Calculated properties

compound; symmetry; functional; result
intermetallic Ba₂Zn₃In₄Ga; P4̄m2, No. 115; r²SCAN; "electrons per atom (filled shells, Ba 5p) 6.0; band centre from the Fermi level (filled shells, Ba 5p) -13.66 eV; electrons per atom (filled shells, Zn 3d) 10; band centre from the Fermi level (filled shells, Zn 3d) -7.37 eV; electrons per atom (filled shells, In 5s) 1.4; band centre from the Fermi level (filled shells, In 5s) -5.40 eV"
BaRh4O8; R-3m; r²SCAN; "electrons per atom (filled shells, Ba 5p) 5.9; band centre from the Fermi level (filled shells, Ba 5p) -12.24 eV; electrons per atom (filled shells, Rh 4d) 7.1; band centre from the Fermi level (filled shells, Rh 4d) -2.73 eV; electrons per atom (filled shells, O 2p) 4.8; band centre from the Fermi level (filled shells, O 2p) -4.21 eV"
BaMnTeO₆; P312, No. 149; r2SCAN+U; "electrons per atom (filled shells, Te 5p) 1.2; band centre from the valence band top (filled shells, Te 5p) -4.89 eV; electrons per atom (filled shells, O 2p) 5.0; band centre from the valence band top (filled shells, O 2p) -2.08 eV"
Cs2NbBr6; Fm-3m; r2SCAN+rVV10; "electrons per atom (filled shells, Cs 5p) 6.0; band centre from the valence band top (filled shells, Cs 5p) -8.17 eV; electrons per atom (filled shells, Nb 4d) 3.7; electrons per atom (filled shells, Br 4p) 5.4; band centre from the valence band top (filled shells, Br 4p) -3.10 eV"
Ba3Ti2O7; I4/mmm; r²SCAN; "electrons per atom (filled shells, Ba 5p) 5.9; band centre from the valence band top (filled shells, Ba 5p) -10.36 eV; electrons per atom (filled shells, Ti 3d) 2.0; band centre from the valence band top (filled shells, Ti 3d) -2.76 eV; electrons per atom (filled shells, O 2p) 5.1; band centre from the valence band top (filled shells, O 2p) -1.77 eV"
TlSr2Al2F11; I4/mmm; r²SCAN; "electrons per atom (filled shells, F 2p) 5.7; band centre from the valence band top (filled shells, F 2p) -2.66 eV"
intermetallic Ba₂Sr₄Ag; P2/m, No. 10; r²SCAN; "electrons per atom (filled shells, Ba 5p) 6.0; band centre from the Fermi level (filled shells, Ba 5p) -14.84 eV; electrons per atom (filled shells, Ag 4d) 9.9; band centre from the Fermi level (filled shells, Ag 4d) -5.27 eV"
NaBeBO₃; P1̄, No. 2; r²SCAN; "electrons per atom (filled shells, B 2p) 1.1; band centre from the valence band top (filled shells, B 2p) -4.71 eV; electrons per atom (filled shells, O 2p) 5.0; band centre from the valence band top (filled shells, O 2p) -2.97 eV"
Cs₂ZrIBr₅; I4mm, No. 107; r2SCAN+rVV10; "electrons per atom (filled shells, Cs 5p) 6.0; band centre from the valence band top (filled shells, Cs 5p) -7.03 eV; electrons per atom (filled shells, Zr 4d) 2.5; electrons per atom (filled shells, I 5p) 5.4; band centre from the valence band top (filled shells, I 5p) -1.02 eV; electrons per atom (filled shells, Br 4p) 5.5"
intermetallic Mg₂SnBi; P4/mmm, No. 123; r2SCAN+rVV10; "electrons per atom (filled shells, Bi 6p) 4.0; band centre from the Fermi level (filled shells, Bi 6p) -3.27 eV"
YRh₃Ge₂ (yttrium rhodium germanide); Imma, No. 74; r²SCAN; "electrons per atom (filled shells, Y 4d) 1.9; band centre from the Fermi level (filled shells, Y 4d) -2.76 eV; electrons per atom (filled shells, Rh 4d) 8.4; band centre from the Fermi level (filled shells, Rh 4d) -2.87 eV; electrons per atom (filled shells, Ge 4s) 1.3; band centre from the Fermi level (filled shells, Ge 4s) -9.83 eV"
intermetallic VMn₆Ga₃; P2₁/m, No. 11; r²SCAN; "electrons per atom (filled shells, Ga 4p) 2.8; band centre from the Fermi level (filled shells, Ga 4p) -3.62 eV"